Calculated properties

Calculations on MgAuPdZn (F-43m) with rSCAN yield a density of states within about 0.2 eV of the Fermi energy of 0.301 states/eV per atom and an avg. Fermi velocity v<sub>F</sub> of 11.62 10⁵ m/s.

Calculations on zinc-blende CdTe (F-43m) (+3.38% shear strain between [001] and [110]) with HSE06 yield a theoretical lowest direct bandgap of 1.425 eV. Experiment gives unstrained CdTe (zincblende, F-43m) a band gap of 1.49 eV (298 K, direct).

Calculations on ZnPb<sub>2</sub>S<sub>3</sub> (Immm, #71) with HSE06 yield an atomic volume of 23 Å³/atom.

With PBEsol, we obtain for MgBeGeSiAs<sub>4</sub> (I-4, #82) a Debye temperature (elastic) of 349.5 K.

Calculations on Cu<sub>3</sub>Ir<sub>4</sub>Pb<sub>2</sub> (P-3m1, #164) with MACE-MPA-0 (machine-learned potential) yield a formation energy of 0.4 eV/atom.

With HSE06, we obtain for Ir<sub>2</sub>SbAsTe<sub>2</sub> (Pm, #6) an IrAsTe–IrSbTe mixing energy (Pmn21 endmembers as reference) of 25.09 meV per atom.

With HSE06, we obtain for CdSnGeO<sub>5</sub> (C2/c, #15) a theoretical band gap E<sub>g</sub> of 3.5 eV.

Calculations on CaMgAgEu (F-43m, #216) with HSE06 (remark: not the ground state; without LO-TO splitting) yield a top zone-centre optical mode of 183 cm-1.

With TPSS, we obtain for Co2AlSi (Fm-3m) (-0.8% biaxial strain in the (110) plane) a net spin moment of 0.3 μB per atom.

Calculations on CsVOBr<sub>3</sub>Cl (P1, #1) (on the lattice of RbVOBr3Cl) with r2SCAN+rVV10 yield an average nearest-neighbor distance of 2.290 Å and an avg. NN distance at the Cs site (14 neighbors) of 3.661 Å.

Calculations on Ag<sub>8</sub>Ga (I4/mmm, #139) with LDA (remark: doubtful: it includes the strain energy of another functional's geometry) yield a formation energy of 0.0 eV/atom.

With HSE06, we obtain for SbGa<sub>3</sub>Se<sub>4</sub>TeS (Cm, #8) a theoretical band gap E<sub>g</sub> of 1.5 eV.

Calculations on Föppl-structure LiO (-1% biaxial strain in the (11-20) plane) with r2SCAN yield an E<sub>strain</sub> of 0.958 meV per atom and an average in-plane normal stress (+ tensile, − compressive) of -1.962 GPa.

With r2SCAN, we obtain for LiKHgTe (F-43m) a hole effective mass (harmonic mean over directions) of 0.412 mₑ.

With HSE06, we obtain for zinc-blende MgS a theoretical band gap E<sub>g</sub> of 4.5 eV.

With vdW-DF-cx, we obtain for SnPbAuBr<sub>7</sub> (P1, #1) (remark: doubtful) an electron effective mass m* of 1.26 mₑ.

With PET-MAD-S 1.6+D3(BJ) (machine-learned potential), we obtain for AsSe<sub>2</sub>S<sub>3</sub>F (P1, #1) an atomic volume of 25 Å³/atom.

Calculations on Ru<sub>2</sub>B<sub>3</sub> (P6<sub>3</sub>/mmc, #194) with PBEsol yield a density of states within about 0.2 eV of the Fermi energy of 0.187 states/eV per atom.

With PBEsol, we obtain for NaLiTa<sub>2</sub>S<sub>4</sub> (P-3m1, #164) a frequency of the lowest Γ-point optical mode (negative values denote imaginary frequencies) of 45.70 cm-1, a mean phonon thermal conductivity κ<sub>ph</sub> at a temperature of 300 K of 13.59 W/m·K, a lattice thermal conductivity κ<sub>⊥</sub> (normal to c) at room temperature of 19.14 W/m·K, a c-axis lattice thermal conductivity at room temperature of 2.492 W/m·K and a mean phonon thermal conductivity κ<sub>ph</sub> at room temperature, excluding phonon-isotope scattering of 13.66 W/m·K.

With PBEsol, we obtain for In<sub>7</sub>P<sub>2</sub>As<sub>2</sub>Sb<sub>3</sub> (I-4m2, #119) a frequency of the lowest Γ-point optical mode (negative values denote imaginary frequencies) of 29.49 cm-1, a mean phonon thermal conductivity κ<sub>ph</sub> at a temperature of 300 K of 7.805 W/m·K and a mean phonon thermal conductivity κ<sub>ph</sub> at room temperature, excluding phonon-isotope scattering of 7.825 W/m·K.

Calculations on GdGa<sub>3</sub>O<sub>6</sub> (R3, #146) (-1.2% uniaxial strain along [0001]) with PBEsol+SOC yield a highest spin moment of any atom of 6.737 μ_B and a maximum magnitude of the site-projected orbital moment of 0.018 μ_B.

With WC, we obtain for AlVPd2 (P4/mmm) a density of states within about 0.2 eV of the Fermi energy of 0.887 states/eV per atom and an avg. Fermi velocity v<sub>F</sub> of 3.198 10⁵ m/s.

With PET-OMat-S (machine-learned potential), we obtain for Ti<sub>4</sub>RuCu (P4/mmm, #123) a G<sub>H</sub> of 63.06 GPa, a VRH-averaged elastic modulus E of 163.6 GPa, an elastic constant C<sub>11</sub> of 244.9 GPa, an elastic constant C<sub>12</sub> of 79.95 GPa, an elastic constant C<sub>13</sub> of 103.3 GPa and an elastic constant C<sub>33</sub> of 162.1 GPa.

With PBEsol, we obtain for NaGaO<sub>2</sub> (I-42d, #122) a static ε<sub>r</sub> of 8.

With PET-OMat-S (machine-learned potential), we obtain for Sm<sub>2</sub>ZnIn (P4/mmm, #123) an atomic volume of 26 Å³/atom.

Calculations on BaB<sub>2</sub>SiTe<sub>6</sub> (P1, #1) (on the lattice of BaB2SiSe6) with HSE06 (remark: without LO-TO splitting) yield a top zone-centre optical mode of 656 cm-1.

Calculations on LiCaRuGa<sub>3</sub> (R3m, #160) (+1.5% biaxial strain in the (0001) plane) with r2SCAN yield a density of states within about 0.2 eV of the Fermi energy of 0.599 states/eV per atom and an average in-plane normal stress (+ tensile, − compressive) of 2.054 GPa.

Calculations on Ca<sub>3</sub>SeTe<sub>2</sub> (Immm, #71) with HSE06 yield a crystal density of 4.143 g cm⁻³, an average nearest-neighbor distance of 3.070 Å, an a of 4.394 Å, a b-axis length of 6.257 Å, a c-axis lattice parameter of 13.25 Å and an avg. NN distance at the Ca site (6 neighbors) of 3.121 Å.

With PET-OMAD-S (machine-learned potential), we obtain for Al4PSb3 (Amm2) a formation energy of -0.2 eV/atom.

Calculations on PtRh<sub>4</sub>Ti<sub>5</sub> (P4/mmm, #123) with OFR2 yield an atomic volume of 15 Å³/atom.

Calculations on MoSe<sub>2</sub> (R-3m, #166) with rVV10 yield a density of states within about 0.2 eV of the Fermi energy of 0.372 states/eV per atom and an avg. Fermi velocity v<sub>F</sub> of 3.426 10⁵ m/s.

With PBEsol+D3, we obtain for wurtzite GaN (+3% shear strain between [0001] and [1-100]) an E<sub>strain</sub> of 2.878 meV per atom and a σ<sub>shear</sub> of 2.751 GPa.